Calculated properties

r2SCAN+rVV10 gives the reaction [C4H9S]* + MoO2Br2 → Br* + [C4H9S]MoO2Br* at a full inhibitor layer of butanethiol (bound by BuSH → C4H9S* + ½ H2; 5.9 per nm²) on bare Mo(110) (1.54 nm² cell) (remark: not checked against measurements; the top may be a constrained point on the way into the layer) a ΔE‡ relative to the separated reactants of 1.04 eV.
r2SCAN+rVV10 gives an inhibitor layer of p-toluidine (bound by toluidine + OH* → C7H8N* + H2O) on OH-terminated amorphous HfO<sub>2</sub> (6.7 OH nm⁻²) (0.8 molecules per nm² in a 1.19 nm² surface cell) (remark: one patch of a glass that a learned potential made) a ⟨d(N–Hf)⟩ for bonds to the surface of 2.11 Å, an average Bader charge on each molecule's largest adsorbed fragment of -0.65 e and a dipole moment change per cell with respect to the uninhibited surface (positive end outward = positive) of 0.00 e Å.